According to RPBE on r2SCAN+rVV10 geometries, a single Mo adatom on suspended graphene with a tetravacancy made by removing one C atom and its three neighbours, each of its 6 edge atoms terminated by one H (remark: the same calculation in r2SCAN+rVV10 missed its lab check; may not be converged) has a penetration transition-state energy vs. free atom of -0.85 eV and a transition-state energy for passing through the sheet, relative to an adatom on the pristine sheet of -1.03 eV.
According to r2SCAN, N on As's site next to a vacancy of As in zinc-blende GaAs in F-43m (charge +1) (remark: such values missed their lab check, which had only other elements; one k-point can split like atoms by about 0.3 eV) has an initial-state Ga 2p core-level binding energy shift relative to the pristine crystal for an atom 4.0 Å from the defect center of 0.62 eV.
According to HSE06 ΔSCF, a Si atom (bonded to 2 O at 1.58 to 1.59 Å, 1 H at 1.67 Å and 1 Si at 2.34 Å; bonded to the added H; 1.1 Å into the Si from the interface) at a regular Si-Si bond with added H (charge +1; 1.9 Å into the Si from the interface) in a stack of Si(001)–SiO$_2$ interface model 2 (remark: atoms' shifts narrowly missed their lab check; one small model of the interface; the frozen core made Si's shifts 12% too large in test molecules) has a Si 2p core-level shift (CLS) referenced to the same atom in the defect-free cell of 1.24 eV.
According to r2SCAN, a F interstitial in cubic diamond (C) (q = +1) has a nearest-neighbor F–C distance (2 C atoms) of 1.34 angstrom and a F–C distance (3rd to 4th nearest C atoms) of 1.91 angstrom.
At the HSE06 level, a substitutional Ni impurity at the Si site in 4H-SiC in P6$_3$mc (4H polytype, charge 0, spin 1, on the hexagonal site of Si, about Cs symmetry, nucleus: Ni with 4 C at 1.95 to 1.97 Å, part of the defect and with the most spin) (remark: transition-metal guests' couplings missed their lab check; much of the isotropic part may be the PAW potential's error; the orbital term is left out, and may be large) shows a Fermi contact term for ⁶¹Ni of 37.6 MHz.
At the RPA+rSE@PBEsol//r2SCAN+rVV10 level, HCl on rutile-phase SnO$_2$(110) bearing 4.7 singly coordinated OH and 4.7 bridging OH per nm² (adsorbed without dissociation, 0.78/nm²) (remark: not checked against measurements; depends on the slab's thickness; at best metastable, as a reacted form is lower in r2SCAN+rVV10) shows an adsorbate binding energy E$_b$ (more negative = stronger binding) of -0.36 eV.
At the PBE0-D3(BJ)//ωB97X-D3(BJ) level, the gas-phase electron–TiOBr$_2$ collision process yielding the TiOBr⁺ fragment ion, a neutral Br atom and 2 free electrons (remark: not checked against measurements) shows a thermochemical threshold E$_{th}$(0 K) of 11.84 eV.
At the rev-vdW-DF2 level, the band of the skeletal bend at N bonded to two C and Hf (mixed with the Hf-N stretch of N bonded to two C and Hf; the higher in wavenumber of 2 such; one mode per cell) at the reacting site after the step O-H* + Hf(NEtMe)4 → O-Hf(NEtMe)3* + HNEtMe on α-cristobalite SiO2(101) with 4.9 single silanols per nm² (1.6 nm² cell) (remark: such values missed their lab check in r2SCAN+rVV10; the product may have lower forms) shows a harmonic normal-mode frequency of 536 cm^-1.
At the ωB97M-V//ωB97X-D3(BJ) level, the gas-phase dissociation SnMeBr3⁺ → SnMeBr2⁺ + Br (remark: not checked against measurements) shows a reaction energy for dissociation at 0 K of 0.87 eV.
According to rev-vdW-DF2, SiHCl$_2$ adsorbed on the silicon-terminated (021) face of the C49 polymorph of TiSi$_2$ (a axis shortest, b axis longest) has a shortest silicon-silicon bond from adsorbate to surface of 2.30 angstrom, a shortest adsorbate-to-substrate Si–Ti bond distance of 2.87 angstrom, a shortest adsorbate-to-substrate H–Ti bond distance of 1.96 angstrom, an intramolecular Cl–Si bond length of the adsorbed species of 2.06 angstrom and an intramolecular Si–H bond length of the adsorbed species of 1.56 angstrom.
According to scalar-relativistic r2SCAN, a free pair of neutral chlorine and antimony atoms (lowest-energy state found, μ > 0 for Sb(δ+) polarity) has a dipole moment with the atoms 0.25 Å apart of 3.45 D, a dipole moment with the atoms 0.3 Å apart of 4.64 D, a dipole moment with the atoms 0.35 Å apart of -3.87 D, a dipole moment with the atoms 0.4 Å apart of -3.45 D, a dipole moment with the atoms 0.45 Å apart of -3.01 D and a dipole moment with the atoms 0.5 Å apart of -3.41 D.
According to LC-ωPBE-D3(BJ)/SMD//B3LYP-D4 with no outer waters, the aqueous equilibrium [Zn(H2O)6]²⁺ + C10H12N2O8⁴⁻ ⇌ [Zn(C10H12N2O8)]²⁻ + 6 H2O (ligand, in any protonation state: ethylenediaminetetraacetate) (remark: the same calculation in ωB97M-V/SMD missed its lab check; the method's mean absolute error on like measurements is 8.8 log units) has a base-10 logarithm of the binding constant K at 25 °C of 49.4.